Computed values

ScInNb2S4Se4, 2D form, strained +2% along both in-plane axes by DFT (PBE) => electron work function 5.5 eV
TaWS4, 2D form, +2.25% in-plane uniaxial strain perpendicular to the shortest lattice vector by DFT (PBE) => electron work function 5.8 eV
HfSnSe10, 2D form by DFT (PBE) => electron work function 5.2 eV
Sb2TaNbS8, sheet, +1% biaxial strain in its plane by DFT (PBE) => electron work function 5.6 eV
YCI, 2D form by DFT (PBE) => electron work function 4.4 eV
TaSnSe4, sheet by DFT (PBEsol) => electron work function 5.4 eV
LuNbS6, 2D form, -1.5% in-plane uniaxial strain perpendicular to the shortest lattice vector by DFT (PBEsol) => electron work function 5.9 eV
SnSSe, sheet, on the lattice of WSSe by DFT-LDA (remark: doubtful) => electron work function 5.6 eV
SnTiSe3Te, 2D form by DFT (PBE) (remark: doubtful) => electron work function 5.1 eV
HfPbSe2Te2, 2D form, in the unit cell of HfSnSe2Te2 by HSEsol (remark: doubtful: this k-mesh is coarse for a metal) => electron work function 5.4 eV
CuTe, 2D form by DFT (PBEsol) => electron work function 4.4 eV
HfTe2, 2D form by DFT-LDA => electron work function 5.0 eV